Simulation summary

At the harmonic transition-state theory on RPBE//rev-vdW-DF2 level, the dissociation step *Co(CH2CHCH2)(CO)3 → *Co(CO)3 + *CH2CHCH2 on the (100) facet of CoSi terminated by both Co and Si shows a log10 k_f(200 °C) in s⁻¹ of 2.4, a log10 k_f(300 °C) in s⁻¹ of 4.4, a log10 k_f(400 °C) in s⁻¹ of 5.8, a log₁₀(k_−1/s⁻¹), reverse step, per site with θ = 1 for each reacting adsorbate, T = 300 °C of -13.5 and a common logarithm of the reaction probability per molecule striking the surface from the gas at 300 °C of -14.1.